The band of the bend of CH bonded to two C and Ru (mixed with the C-C stretch of CH bonded to two C and Ru; skeletal bend at CH bonded to two C and Ru; the highest in wavenumber of 6 such; 2 modes per cell) at the reacting site after the step Si-H* + RuCp2 → Si-Ru(C5H5)* + CpH on H/Si(100)-(2×1) at 1 ML coverage (one H on each dimerized Si) (slab model with a cell area of 1.2 nm²) was studied in PBEsol (remark: not checked against measurements; the product may have lower forms; rough, from few k-points), where its absolute IR intensity A per cell (E ∥ surface, both directions summed) equals 48 km/mol.

Within rev-vdW-DF2//r2SCAN+rVV10, NH$_3$ on the α-cristobalite SiO$_2$(101) facet with 4.9 F atoms per nm² (molecular adsorption, coverage 0.61 nm⁻²) (remark: not checked against measurements) is found to have an E$_{ads}$ (negative for stable adsorption) of -0.28 eV.

the reaction Ta(N(CH3)2)3(NH)* → Ta(N(CH3)2)2(NH)* + N(CH3)2* on N-terminated ε-TaN(10-11) was studied in harmonic transition-state theory on rev-vdW-DF2 (remark: this method missed its lab check on barriers; no saddle was found on the path), where its base-10 logarithm of the forward reaction rate constant in s⁻¹ at 200 °C equals 9.1, its base-10 logarithm of the forward reaction rate constant in s⁻¹ at 300 °C equals 10.0, its base-10 logarithm of the forward reaction rate constant in s⁻¹ at 400 °C equals 10.7 and its log10 of the reverse rate constant in s⁻¹ at 300 °C, per site at unit coverages equals 0.4.

Within HSE06, Si on Ga's site in free-standing monolayer GaSe (remark: such sites, shapes and spins missed their lab check) is found to have a N_↑ − N_↓ (q = +1) of 0.0 μ_B, a Si–Se bond length to the nearest neighbor (q = +1) of 2.33 Å, a net Bader charge of Si in the +1 charge state of 1.43 e, a N_↑ − N_↓ (q = 0) of 1 μ_B, a Si–Se bond length to the nearest neighbor (q = 0) of 2.36 Å and a net Bader charge of Si in the 0 charge state of 1.00 e.

Within LAK ΔSCF on r2SCAN geometries, a Ru atom (bonded to 12 Ru at 2.64 to 2.71 Å; 4.2 Å into the electrode from the electrode's outer plane) in a stack of amorphous HfO2 between Ru(0001) electrodes (remark: atoms' shifts narrowly missed their lab check; one small model of the interface; the stack has a lower, rebuilt form) is found to have a Ru 3d chemical shift with respect to RuO$_4$ vapour (solid's binding energy from the Fermi level, vapour's from the vacuum level) of -15.25 eV and a Ru 3d core-level shift relative to the mean binding energy inside the electrode of -0.01 eV.

Within scalar-relativistic PBE0, an isolated Ag⁰–Re⁰ atom pair (lowest-lying state found, measured from the free-atom dissociation limit) (remark: not checked against measurements) is found to have a V(r = 0.9 Å) of 415.9 eV and a V(r = 1 Å) of 254.4 eV.

Within ωB97M-V//ωB97X-D3(BJ), the gas-phase dissociative electron attachment e⁻ + AlF3(NCMe) → AlF2(NCMe) + F⁻ (NCMe: acetonitrile) (remark: not checked against measurements) is found to have an E$_{th}$ (thermochemical, 0 K) of 3.89 eV.

an isolated Cs⁰–Ir⁰ atom pair (lowest electronic state identified) was studied in scalar-relativistic r2SCAN, where its highest occupied one-electron energy level at an internuclear separation of 1.5 Å equals -5.48 eV, its highest occupied one-electron energy level at an internuclear separation of 1.6 Å equals -5.33 eV, its highest occupied one-electron energy level at an internuclear separation of 1.8 Å equals -4.28 eV, its highest occupied one-electron energy level at an internuclear separation of 2 Å equals -3.56 eV, its highest occupied one-electron energy level at an internuclear separation of 2.2 Å equals -3.93 eV and its highest occupied one-electron energy level at an internuclear separation of 2.4 Å equals -3.98 eV.

the elementary step CCCC* → CCC* + C* on Al$_3$Ta(110) with Al termination was studied in harmonic transition-state theory on rev-vdW-DF2 (remark: this method missed its lab check on barriers), where its base-10 logarithm of the forward reaction rate constant in s⁻¹ at 200 °C equals -2.3, its base-10 logarithm of the forward reaction rate constant in s⁻¹ at 300 °C equals 0.5, its base-10 logarithm of the forward reaction rate constant in s⁻¹ at 400 °C equals 2.5 and its log10 of the reverse rate constant in s⁻¹ at 300 °C, per site at unit coverages equals -4.1.

Within PBEsol, Cr$_{\mathrm{Rh}}$-V$_{\mathrm{Rh}}$ in Rh (at the energy minimum of the migration path) (remark: this method missed its lab check) is found to have a lowest eigenvalue of the elastic dipole tensor (positive for lattice expansion) of -13.0 eV, a middle principal value of the elastic dipole tensor P$_{ij}$ (positive = expands the crystal) of -12.0 eV and a P$_1$ (elastic dipole principal values ordered P$_1$ ≥ P$_2$ ≥ P$_3$, positive for dilatation of the crystal) of -11.8 eV.

The ligand transfer F* + BCl3 → Cl* + BFCl2, which hands Cl to a top Sc atom (originally bonded to 5 F) on fivefold-coordinated site on ScF$_3$(100) (in-plane supercell area: 1.62 nm2) was studied in r2SCAN+rVV10 (remark: this method missed its lab check on barriers; a higher saddle may lie on the way; a lower path may exist), where its activation energy from the adsorbed state equals 0.25 eV and its overall energy barrier, desorption included (largest energy rise from any state to any later state) equals 1.30 eV.

Within ωB97M(2)//PBE0-D3(BJ), the gas-phase reaction PH2(tBu) → P(tBu) + H2 (remark: not checked against measurements) is found to have a reaction enthalpy ΔH$_r$ at T = 298 K of 229.5 kJ mol⁻¹.

Within LDA, a rock-salt MgO supercell with 1 of its 16 Mg atoms replaced by Be (Cm phase, (001) film biaxially strained by +2%, pseudocubic setting with a ≤ b) (remark: the same calculation in r2SCAN+rVV10 missed its lab check; r2SCAN+rVV10 missed a lab check of how strain shifts anatase's soft mode) is found to have a frequency of the soft mode polarized along a of 338 cm⁻¹, a frequency of the b-polarised soft phonon of 338 cm⁻¹, a wavenumber of the soft transverse optical phonon polarised along c of 406 cm⁻¹, a relative weight of the soft mode in the phonon part of the permittivity (E ∥ a) of 0.16, a relative contribution of the soft mode to the lattice dielectric constant along b of 0.16 and a proportion of the ionic dielectric response along c arising from the soft phonon of 0.10.

Within r2SCAN-D4/SMD//B3LYP-D4, the aqueous cleavage of the Si-N bond of Si(OPO(OH)2)(OH)2-NHSiH3 (a cluster model of nitride in phosphoric acid) by water (3 further explicit waters, in pure water, associative path) (remark: this method missed its lab check) is found to have a ΔG(separated reactants → reactant complex) at 25 °C of -34.8 kJ mol⁻¹, a ΔG‡(TS1) vs. separated reactants (Si–O formation, 25 °C) of 0.4 kJ mol⁻¹, a Gibbs energy change from the separated reactants to the first intermediate (adduct) at 25 °C of -6.6 kJ mol⁻¹, a G$_{rel}$ of intermediate 2 (adduct, 25 °C, reference: reactants at infinite separation) of -37.5 kJ mol⁻¹, a Gibbs free energy of TS3 (Si-N bond cleavage) relative to the separated reactants at 25 °C of -19.7 kJ mol⁻¹ and a Gibbs energy ΔG of the post-reactive complex relative to the reactants at infinite separation (25 °C) of -75.6 kJ mol⁻¹.

Within HSE06-D3(BJ) on r2SCAN+rVV10 geometries, an α-In$_2$Se$_3$ bilayer with inward-facing fourfold-coordinated sides along the AcBbA BcCaB → AcBbA CaAbC sliding path (-1% in-plane biaxial strain, sites labeled bottom to top, uppercase for anions and lowercase for cations) (remark: not checked against measurements; a layer's own planes slip at some shifts, so it may keep its form only by symmetry) is found to have an electrostatic potential step change (top − bottom, in vacuum) of 4.7 mV and a switchable out-of-plane polarization P_2D (half the absolute change in dipole per area) of 0.021 pC/m.

Within LDA, antipolar orthorhombic (Pbca) Hf0.5Zr0.5O2 with Ti on 6.25% of the cation sites (clamped to the polar phase's (111) plane at +2% biaxial strain, in its own lowest orientation, one quasi-random Hf15Zr15Ti2O64 cell) (remark: not checked against measurements) is found to have an energy difference from the polar Pca2_1 film, E − E$_{film}$(Pca2_1) of -0.6 meV per formula unit.

Within ωB97M-V//ωB97X-D3(BJ), the gas-phase dissociative electron attachment e⁻ + OPh → Ph + O⁻ (parent molecule: phenoxyl radical) (remark: not checked against measurements) is found to have an E$_{th}$ (thermochemical, 0 K) of 4.03 eV.

Within r²SCAN, a Zn atom (bonded to 4 O at 1.92 to 2.05 Å) (the lower in coupling of 2 such) in amorphous oxide of Ga and Zn in the atomic ratio 1:1 (pristine structure from quench run 1) (remark: such values missed their lab check; a learned potential made the glass) is found to have a ⁶⁷Zn quadrupolar coupling constant C_Q of -19.5 MHz and a quadrupole asymmetry parameter η of 0.57.

One N2 molecule in amorphous-phase Al$_2$SiO$_5$ (energetically preferred site in one glass model, centered 2.71 Å from the nearest atom of the unperturbed network, closest approach N–Al at 2.34 Å) was studied in rev-vdW-DF2 on r2SCAN+rVV10 geometries (remark: not checked against measurements; a learned potential made the glass), where its insertion energy (from the gas phase, negative when bound) equals -0.30 eV.

Hf on In's site in InGaZnO4 (P2/m) (Ga and Zn ordered in rows, charge +1, on the In site with 6 O at 2.17 to 2.23 Å) was studied in r²SCAN (remark: such values missed their lab check, which had only other elements), where its initial-state Zn 2p core-level binding-energy shift relative to the perfect crystal, averaged over 2 atoms 3.3 Å from the defect center equals 0.34 eV, its ΔE$_B$(Ga 2p) w.r.t. perfect bulk (initial-state approx., 1 atom, 3.3 Å from defect center) equals 0.33 eV, its initial-state In 3d core-level binding-energy shift relative to the perfect crystal, averaged over 2 atoms 3.3 Å from the defect center equals 0.30 eV, its initial-state In 3d core-level binding-energy shift relative to the perfect crystal, averaged over 3 atoms 3.4 Å from the defect center equals 0.27 eV and its ΔE$_B$(Ga 2p) w.r.t. perfect bulk (initial-state approx., 1 atom, 5.3 Å from defect center) equals 0.56 eV.

Within harmonic transition-state theory on rev-vdW-DF2, the reaction MoH2(Cp)* → MoH(Cp)* + H* on Si-terminated tetragonal MoSi2(112) (remark: this method missed its lab check on barriers) is found to have a log10 of the reverse rate constant in s⁻¹ at 300 °C, per site at unit coverages of 4.4.

Within LDA, wz-AlN:Mg,Si with 16.7% Mg and 16.7% Si as percentages of all cation sites ((0001) film, -3% epitaxial strain, one Al$_{32}$Mg$_8$Si$_8$N$_{48}$ SQS supercell) (remark: the same calculation in r2SCAN+rVV10 missed its lab check) is found to have an electronic dielectric constant in the basal plane of 4.45 and an ε$_∞$ parallel to c of 4.75.

Within a collision-limit estimate on ωB97M-V//PBE0-D3(BJ) with Lindemann falloff, the gas-phase reaction CH3CCH → CH2CCH + H (remark: not checked against measurements) is found to have a log10 of the upper limit to the rate constant in s⁻¹ at 300 °C in 100 Pa of N$_2$ of -18.1.

Within optB88-vdW//r2SCAN+rVV10, the reaction AlMe2(OiPr) → AlC4H10O* + CH3* (AlMe2(OiPr) = isopropoxodimethylaluminium) on pristine W(110) (1.13 nm² periodic slab model) (remark: r2SCAN+rVV10 missed its lab check on barriers; an unconfirmed saddle) is found to have an activation barrier from the adsorbed state of 0.04 eV and a saddle-point energy relative to the isolated reactants of -2.54 eV.

Within HSE06 on r2SCAN geometries, C2/m β-Ga$_2$O$_3$ with 2.5% In substitution on the Ga sublattice (9.5×10²⁰ dopants/cm³) (periodically repeated neutral dopants, site with 6 O neighbors, r2SCAN lattice constants of the pristine host, no SOC) (remark: not checked against measurements) is found to have a number of free carriers per dopant atom in the host bands of 0.00, a calculated host bandgap before doping of 4.151 eV and an energy separation of filled and empty bands in the doped crystal at the calculated k-points of 4.162 eV.

Within DD-PBE0 on r2SCAN geometries, an Cu atom inserted into amorphous WO$_3$ (most stable site in each amorphous cell, cell-averaged) (remark: not checked against measurements; a learned potential made the glass) is found to have an ε(2+/+) − E$_v$ of 3.77 eV.

An F atom (bonded to 3 Ru of the surface) of reacted XeF2 (split into Xe (with no bond to the surface), F (on Ru) and HF (with H from the slab, with no bond to the surface)) on H/Ru(0001) (1 ML, fcc hollow) (adsorbate coverage of 0.99 per nm²) was studied in r2SCAN+rVV10 (remark: other products may be lower), where its shortest F–Ru bond length to the surface equals 2.23 Å, its max. F-Ru bond length (adsorbate-substrate) equals 2.24 Å and its height above the topmost non-hydrogen atom of the adsorbate-free surface equals 1.6 Å.

Within HSE06, Ge on N's site in β-Si3N4 (P63/m) (charge 0, spin 1/2, on the N site with 3 Si at a mean 1.73 Å, about C3h symmetry, nucleus: N with 3 Si at 1.71 to 1.74 Å, 3.04 Å from the atom with the most spin, mean of 6 alike) (remark: this charge is never the stable one) is found to have a smallest-magnitude principal value of the ¹⁴N hyperfine tensor of 4.65 MHz, an intermediate-magnitude principal value of the ¹⁴N hyperfine tensor of 4.73 MHz, a largest-magnitude principal component of the nitrogen-14 hyperfine interaction of 7.14 MHz and a core spin-polarisation contribution to the ¹⁴N Fermi contact term of -0.57 MHz.

Within LAK on r2SCAN geometries, an O atom (neighbours Ga at 1.83 Å (which has 4 O), Ga at 1.83 Å (3 O), Zn at 2.06 Å (5 O); 3.17 Å from the defect) at an O vacancy (charge +1; the missing O was bonded to 3 Ga; nearest metals Ga at 1.9 Å, Ga at 2.1 Å, Ga at 2.4 Å, Ga at 2.8 Å and Zn at 3.1 Å) in amorphous Ga-Zn oxide (Ga:Zn = 2:1) (remark: a learned potential made the glass; this form is never the stable one in HSE06) is found to have a s-projected atomic spin population (PAW sphere) of 0.005 electrons and a p-projected spin density integrated over the atomic PAW sphere of 0.051 electrons.

Within transition-state theory on r2SCAN+rVV10, the reaction Ru(EtCp)2 → C14H17Ru* + H* (by C-H scission; Ru(EtCp)2 = bis(ethylcyclopentadienyl)ruthenium) at a full inhibitor layer of pyridine (bound by pyridine → C5H4N* + ½ H2; 4.6 per nm²), less one molecule per cell, on bare Mo(110) (1.54 nm² cell, gas at 10 Pa) (remark: not checked against measurements; assumes that the H is carried off; the inhibitors move aside, over an unknown barrier; with estimated vibrations) is found to have a log10(r$_{net}$ / s⁻¹) per site at 150 °C, competing reactions neglected of -1.9, a log10(r$_{net}$ / s⁻¹) per site at 250 °C, competing reactions neglected of -1.9 and a log10(r$_{net}$ / s⁻¹) per site at 350 °C, competing reactions neglected of -1.8.

Within PBE0-D3(BJ)//ωB97X-D3(BJ), the reaction Ge(SiH$_3$)$_3$(g) + e⁻ → Ge(SiH$_3$)$_2$⁺(g) + SiH$_3$(g) + 2e⁻ (remark: not checked against measurements) is found to have an E$_{th}$ (thermochemical, 0 K) of 10.13 eV.

The As$_{\mathrm{O}}$ defect in cubic Dy$_2$O$_3$ (Ia$\bar{3}$) (chemical potentials referenced to the elemental phases) was studied in r2SCAN with HSE06 band edges (remark: the guest's 4f shell is frozen; not checked against measurements), where its ΔH$_f$ (E$_F$ = E$_{VBM}$ + E$_g$/2) equals 7.24 eV and its lowest-formation-energy charge state at midgap equals 1 e.